The band of the torsion of OH bonded to Mo (one mode per cell) at the reacting site after the step O-MoCl4* + H2O → O-MoCl3(OH)* + HCl (earlier: MoCl5 binds at O-H and loses Cl as HCl) on hydroxylated α-cristobalite SiO₂(101) (single silanols, 4.9 OH/nm²) (cell area 1.6 nm²) was studied in r2SCAN+rVV10 (remark: the product may have lower forms; less sure, as it couples to atoms that were held), where its share of the named motion in the band equals 62 %.
Within r2SCAN+rVV10, the band of the skeletal bend at C bonded to Mo and O (mixed with the skeletal bend at Mo bonded to five C and N; the higher in wavenumber of 2 such; 2 modes per cell) at the reacting site after the step Mo(CO)6 → Mo(CO)5* + CO on NH₂/NH-terminated β-Si₃N₄(0001) (6.0 NH₂ nm⁻², 6.0 NH nm⁻²) (cell area 1.5 nm²) (remark: the product may have lower forms) is found to have a share of the named motion in the band of 61 %.
Within r2SCAN+rVV10, the band of the rock of NH2 bonded to Si (mixed with the rock of CH3 bonded to Si; 2 modes per cell) at the reacting site after the step N-H* + SiMe3(NMe2) → N-SiMe3* + HNMe2 on Si(100)-(2×1), with one NH2 and one H on each dimer, and every NH2 on the same side of the row (1.2 nm² cell) (remark: the product may have lower forms) is found to have a share of the named motion in the band of 79 %.
The band of the skeletal bend at N bonded to two C, Hf and Si (mixed with the skeletal bend at Si bonded to two C, N and O; one mode per cell) at the reacting site after the step O-H* + SiMe2(NMe2)2 → O-SiMe2(NMe2)* + HNMe2 on hydroxylated m-HfO₂(1̄11) surface (OH coverage: 2.3 nm⁻² terminal, 2.3 nm⁻² bridging) (cell area 1.3 nm²) was studied in r2SCAN+rVV10 (remark: the product may have lower forms), where its share of the named motion in the band equals 37 %.